DFT results

| Formula | Case | Functional | Remark | Segregation energy averaged over the antisite atoms (from a substitutional site in bulk NiAl, negative = favourable) [eV] |
|---|---|---|---|---|
| Ni-substituted Σ27 (1 -4 1)/(-11 -4 5) asymmetric boundary (Al site, θ = 35.4°) of CsCl-type NiAl | 1.92 antisites per square nanometer, most stable of the structures examined | RPBE | not checked against measurements | -0.65 |